Calculated properties

[r²SCAN+rVV10] CuS2F [C222_1]: root mean square displacement (RMSD) of F along the crystallographic a axis at 298 K = 0.110 angstrom, √⟨u_b²⟩ of F at 298 K = 0.132 angstrom, F c-axis RMS displacement at 298 K = 0.121 angstrom